Computed values

VASP (PBE) predicts that Au/Pd(100) grown at +2% strain, 350 K and 0.2 ML s⁻¹ has a terrace diffusion barrier E$_d$ of 0.644 eV, a downward interlayer diffusion barrier of 0.518 eV, a log₁₀(N$_{isl}$/cm⁻²) of 12.81, a bare seed fraction at 1 ML of 4.11 % and a fraction exchanged into the seed of 0.3 %.